Calculated properties

amorphous InGaZnO4 of low density (4.75 g/cm³), Ga atom (bonded to 4 O at 1.83 to 1.97 Å), defect-free, quenched sample 8
functional: LAK on r²SCAN geometries
remark: such values missed their lab check; a learned potential made the glass
quadrupole coupling C_Q of ⁷¹Ga: 21.9 MHz